Computed values

Al2PSb in C2/m, on the lattice of Ga2PSb by DFT (PBEsol) → density of states N(E) averaged over approximately EF ± 0.2 eV 0.372 states/eV per atom, average vF 8.879 10⁵ m/s
BaRh2GeAs in I4mm, #107, under biaxial strain of +3% in the (001) plane, other dimensions fixed by DFT (PBEsol) → density of states N(E) averaged over approximately EF ± 0.2 eV 0.572 states/eV per atom, energy relative to the unstrained structure 24.60 meV/atom, mean in-plane normal stress in the tension-positive convention 5.687 GPa
In2N in R-3m, #166 by SCAN+rVV10 → density of states N(E) averaged over approximately EF ± 0.2 eV 0.236 states/eV per atom
In4RhCu in I422, #97 by MS-B86bl → density of states N(E) averaged over approximately EF ± 0.2 eV 0.409 states/eV per atom
VO2 in Fm-3m, #225 by r2SCAN meta-GGA → density of states N(E) averaged over approximately EF ± 0.2 eV 0.628 states/eV per atom, average vF 1.478 10⁵ m/s, spin polarization near EF 99.99 %, largest atomic spin magnetic moment 1.057 μB
Sn2Si3C3 in Pm, #6, (100) in-plane biaxial strain of -0.5% by v2-sregTM → density of states N(E) averaged over approximately EF ± 0.2 eV 0.189 states/eV per atom
ZrTi2VGe2 in P4mm, #99 by HSE06 hybrid DFT → density of states N(E) averaged over approximately EF ± 0.2 eV 0.666 states/eV per atom
CuSiAsSe in R3m by HLE17 → density of states N(E) averaged over approximately EF ± 0.2 eV 0.045 states/eV per atom
CrNi5 in P-62m, #189 by DFT (PBEsol) → density of states N(E) averaged over approximately EF ± 0.2 eV 1.495 states/eV per atom, spin polarization near EF 0.18 %, GH 88.97 GPa, Young's modulus E in the Hill approximation 238.1 GPa, elastic stiffness coefficient c11 395.0 GPa, elastic stiffness coefficient c12 194.0 GPa
TiTaWCu in F-43m, #216 by r2SCAN meta-GGA → density of states N(E) averaged over approximately EF ± 0.2 eV 0.873 states/eV per atom, average vF 3.367 10⁵ m/s, Drude plasma energy ħω_p averaged over directions 4.626 eV, direction-averaged ρλ 8.928 10⁻¹⁶ Ω m²
PdNiP in P-62m, #189 by r2SCAN+rVV10 → density of states N(E) averaged over approximately EF ± 0.2 eV 0.576 states/eV per atom
Cu2HgGeSe2Te2 in Fmm2, #42 by r2SCAN meta-GGA → density of states N(E) averaged over approximately EF ± 0.2 eV 0.072 states/eV per atom
Cu5Sn in R32, #155 by mBEEF → density of states N(E) averaged over approximately EF ± 0.2 eV 0.270 states/eV per atom
NiAgIn4 in P4/mmm, #123 by r2SCAN+rVV10 → density of states N(E) averaged over approximately EF ± 0.2 eV 0.342 states/eV per atom
ZrNbMo2N4 in Pmm2, #25 by DFT-LDA → density of states N(E) averaged over approximately EF ± 0.2 eV 0.302 states/eV per atom
NbMoS3Se in P3m1, #156 by GFN1-xTB (tight binding) (remark: doubtful: it relaxed to a cell whose proportions differ from the given one's by over 8%) → density of states N(E) averaged over approximately EF ± 0.2 eV 0.788 states/eV per atom